Calculated properties

Crystal  Method  Remark  Result
amorphous Al76Zr15Sr9 oxynitride with 6% N  DFT (r2SCAN)  a learned potential made the glass  static dielectric constant 11.0
Ga16As33Sb21Se30 glass (at.%)  DFT (r2SCAN)  a learned potential made the glass  static dielectric constant 25.0
Ga15Sb33Te44Se8 glass (at.%)  r²SCAN with HSE06's shift  a learned potential made the glass; this method failed a lab check: Tauc gap, between like materials  theoretical band gap energy by the Tauc method 0.661 eV
amorphous Ge37S37Se26  r²SCAN with HSE06's shift  a learned potential made the glass; this method failed a lab check: Tauc gap, between like materials  theoretical band gap energy by the Tauc method 1.74 eV
amorphous Zr68Al17Hf15 oxide  r²SCAN with HSE06's shift  a learned potential made the glass  theoretical band gap energy by the Tauc method 5.18 eV; refractive index n at λ = 633 nm 2.127
amorphous Ge20Te52S28  r²SCAN+rVV10  a learned potential made the glass  volumetric mass density 4.608 g/cm^3; Young's modulus of elasticity 19.3 GPa; average coordination number 2.47; mean nearest-neighbour bond distance 2.515 Å; energy of formation from the elements -0.0630 eV atom⁻¹
La0.64Hf0.16Al0.12Si0.08O0.727N0.595 glass  r²SCAN+rVV10  a learned potential made the glass  volumetric mass density 6.291 g/cm^3; Young's modulus of elasticity 88.9 GPa; ⟨CN_cation⟩ 5.57; mean nearest-neighbour bond distance 2.350 Å; energy of formation from the elements -2.62 eV atom⁻¹
Ge29Sb30Te22Se19 glass (at.%)  DFT (r2SCAN)  a learned potential made the glass  static dielectric constant 33.0
(HfO2)0.802(Nb2O5)0.198 glass  r²SCAN+rVV10  a learned potential made the glass  volumetric mass density 7.605 g/cm^3; Young's modulus of elasticity 121 GPa; ⟨CN_cation⟩ 6.20; mean nearest-neighbour bond distance 2.067 Å; energy of formation from the elements -3.40 eV atom⁻¹
Hf0.44La0.3Zr0.26O0.74N0.74 glass  r²SCAN+rVV10  a learned potential made the glass  volumetric mass density 7.569 g/cm^3; Young's modulus of elasticity 124 GPa; ⟨CN_cation⟩ 5.81; mean nearest-neighbour bond distance 2.265 Å; energy of formation from the elements -2.67 eV atom⁻¹
amorphous Zr55Hf40Al5 oxide  r²SCAN with HSE06's shift  a learned potential made the glass  theoretical band gap energy by the Tauc method 5.16 eV; refractive index n at λ = 633 nm 2.146
(SiO2)0.55(GeO2)0.45 glass  r²SCAN+rVV10  a learned potential made the glass  volumetric mass density 2.826 g/cm^3; Young's modulus of elasticity 54.8 GPa; ⟨CN_cation⟩ 4.00; mean nearest-neighbour bond distance 1.677 Å; energy of formation from the elements -2.41 eV atom⁻¹
Hf0.79Zr0.21O1.797N0.135 glass  DFT (r2SCAN)  a learned potential made the glass  static dielectric constant 22.2
(SiO2)0.701(P2O5)0.13(ZnO)0.169 glass  r²SCAN with HSE06's shift  a learned potential made the glass  theoretical band gap energy by the Tauc method 5.96 eV; refractive index n at λ = 633 nm 1.508
Ga12As33Te24Se31 glass (at.%)  r²SCAN with HSE06's shift  a learned potential made the glass  refractive index n at λ = 1550 nm 3.695
Si0.62Sr0.38O1.478N0.094 glass  r²SCAN+rVV10  a learned potential made the glass  volumetric mass density 3.350 g/cm^3; Young's modulus of elasticity 68.0 GPa; ⟨CN_cation⟩ 5.08; mean nearest-neighbour bond distance 2.133 Å; energy of formation from the elements -3.03 eV atom⁻¹
amorphous As24Ga17Se59  r²SCAN with HSE06's shift  a learned potential made the glass  refractive index n at λ = 1550 nm 2.741
amorphous Zn31In24Sn23Ga22 oxide  r²SCAN+rVV10  a learned potential made the glass  volumetric mass density 6.184 g/cm^3; Young's modulus of elasticity 113 GPa; ⟨CN_cation⟩ 5.07; mean nearest-neighbour bond distance 2.038 Å; energy of formation from the elements -1.78 eV atom⁻¹
glassy W72Ti22Co6 (at.%)  DFT (r2SCAN)  a learned potential made the glass  volumetric mass density 15.04 g/cm^3; average coordination number 12.8; mean nearest-neighbour bond distance 2.868 Å; energy of formation from the elements 0.279 eV atom⁻¹
(SiO2)0.82(Li2O)0.124(ZnO)0.056 glass  r²SCAN+rVV10  a learned potential made the glass  volumetric mass density 2.380 g/cm^3; Young's modulus of elasticity 58.4 GPa; ⟨CN_cation⟩ 3.88; mean nearest-neighbour bond distance 1.715 Å; energy of formation from the elements -2.83 eV atom⁻¹
amorphous Si57N20H16O7 at 2.303 g/cm³  r²SCAN+rVV10  a learned potential made the glass  Young's modulus of elasticity 110 GPa; average coordination number 3.58; mean nearest-neighbour bond distance 2.040 Å; energy of formation from the elements -0.503 eV atom⁻¹; pressure -0.36 GPa
Hf0.95Al0.05O1.562N0.276 glass  r²SCAN with HSE06's shift  a learned potential made the glass  theoretical band gap energy by the Tauc method 4.35 eV; refractive index n at λ = 633 nm 2.198
amorphous Ti49Hf28Ta23 oxide  DFT (r2SCAN)  a learned potential made the glass  static dielectric constant 22.7
Sn6Ge18Si16Te60 glass (at.%)  r²SCAN with HSE06's shift  a learned potential made the glass; this method failed a lab check: Tauc gap, between like materials  theoretical band gap energy by the Tauc method 0.695 eV